## In2TeS4 (space group I4/m)
HSE06 results
a-axis length: 7.504 angstrom
c-axis lattice parameter: 6.802 angstrom
volumetric mass density: 4.209 g/cm^3
⟨d_NN⟩: 2.517 angstrom
mean bond length at the Te site for 4-fold coordination: 2.684 angstrom

## Ta2Nb4C3 (space group Cm)
r2SCAN results
a-axis length: 11.32 angstrom
cell length b: 3.123 angstrom
c-axis lattice parameter: 7.353 angstrom

## Zr4Rh3Co (space group Pm)
r2SCAN results
a-axis length: 5.243 angstrom
cell length b: 4.411 angstrom
c-axis lattice parameter: 6.088 angstrom
volumetric mass density: 8.640 g/cm^3
⟨d_NN⟩: 2.592 angstrom
mean bond length at the Rh site for 11-fold coordination: 2.866 angstrom

## MnFe6PtNi2 (space group P4mm), Co dopant on a Fe site (next to 4 Fe and 8 Ni), doped with 16.7% cobalt
r2SCAN results
a-axis length: 2.608 angstrom
c-axis lattice parameter: 18.13 angstrom
average nearest-neighbor distance at the 12-coordinate dopant site: 2.517 angstrom
per-atom volume change ΔV/V_0: -0.673 %

## In4PAsSb2 (space group I-42m)
r2SCAN results
a-axis length: 6.314 angstrom
c-axis lattice parameter: 12.48 angstrom

## 2H-MoS2, Na dopant on a Mo site, 1 of 18 replaced
r²SCAN+D3(BJ) results
a-axis length: 3.199 angstrom
c-axis lattice parameter: 12.23 angstrom
average nearest-neighbor distance at the 6-coordinate dopant site: 2.574 angstrom
per-atom volume change ΔV/V_0: 1.006 %

## MnAl (space group Pm-3m), Mg dopant on a Mn site, 1 of 16 replaced
r2SCAN results
a-axis length: 3.043 angstrom
average nearest-neighbor distance at the 8-coordinate dopant site: 2.722 angstrom
per-atom volume change ΔV/V_0: 1.213 %

## Hf3C2N (space group P-3m1)
r2SCAN results
a-axis length: 3.258 angstrom
c-axis lattice parameter: 7.978 angstrom